DFT results

formula, space group, case, method, "mean distance from C to 4 C neighbours (for the defect's C, 96-site cell, one k-point) [Å]"
4H-CSi, "P6₃mc, #186", "C-on-Si antisite defect paired with vanadium substituting for Si, 4H polytype, charge 0, C1 symmetry", HSE06 at r²SCAN's lattice, 1.656